DFT results

Rh2KSiP (space group Pnma); r²SCAN+rVV10; net spin moment 0.0 μB/atom
BeCN2 (space group I-43m); PBE; net spin moment 0.0 μB/atom